DFT results

complex of one nitrogen vacancy and 2 hydrogen atoms near the interface of Si2N2O on Si(001), 0.2 Å on the silicon side of interface no. 1; HSE (remark: one site in one model; shallow levels aren't counted; the passivant doesn't stay bonded at the defect); stable charge with the Fermi level at the VBM of Si: 1 e; stable charge with the Fermi level at the CBM of Si: -1 e